Calculated properties

compound  symmetry  case  functional  remark  adsorption energy per H atom (against ½ H2, negative if bound, without zero-point energy) [eV]
NbAs  I41md  free-standing 2.95 nm thick (001) film, 20 atomic layers, unlike faces with the top one Nb-terminated, with 8.3 H atoms/nm² adsorbed in an ordered layer on the top face  r²SCAN  not checked against measurements; magnetic here, unlike the bulk, perhaps spuriously; not relaxed again in its lowest spin state  -0.70